First-principles data

V$_\text{C}$–V$_\text{Si}$ in 3C-silicon carbide in F$\bar{4}$3m (minimum-energy configuration at every charge state) was studied in DFT (r2SCAN) (remark: not checked against measurements), where its lowest principal value of the defect elastic dipole, q = +1, Fermi energy at the valence-band maximum (expansion positive) equals -4.4 eV, its middle of the three eigenvalues of the elastic dipole P, charge state q = +1, Fermi level pinned at the VBM, P > 0 for expansion equals -1.3 eV and its maximum principal elastic dipole, charge +1, E$_F$ − E$_{VBM}$ = 0 (positive for expansion) equals 7.4 eV.

Within rev-vdW-DF2 on r2SCAN+rVV10 geometries, single-atom Li on a free-standing graphene monolayer with a 4-atom vacancy (central C + 3 first neighbours) (remark: not checked against measurements; leaving the opening costs more) is found to have a through-sheet diffusion barrier from where the atom lands of 0.11 eV.

Within ωB97X-D3(BJ), the gas-phase reaction MoOCl4 + HOSiH2OSiH2OH → MoO(OSiH2OSiH2OH)Cl3 + HCl (second reactant: a molecular model of a pair of neighbouring silanols; surface modeled: silica) (remark: the new group bends back onto the metal, which a surface may not allow) is found to have a d(Mo–O) of the new bond in the first product of 1.84 angstrom, a Mayer bond index for the Mo-O bond formed in the first product of 1.01, a d(H–O) of the new bond in the first product of 0.97 angstrom, a Mayer bond index for the H-O bond formed in the first product of 0.91 and a Hirshfeld partial charge on the Mo atom of the first product of 0.87 e.

Within PBE0-D3(BJ), the gas-phase reaction MgCp2(PMe3) → MgCp2 + PMe3 is found to have a R(Mg-P_LG) in the reactant, LG = leaving group of 2.651 angstrom, a total Mayer-Wiberg bond order to the leaving ligand of 0.25, a compliance-based force constant of the bond that breaks of 45 N/m, a QTAIM charge of the leaving ligand in the reactant of 0.01 e and an unrelaxed electronic dissociation energy of 92 kJ mol⁻¹.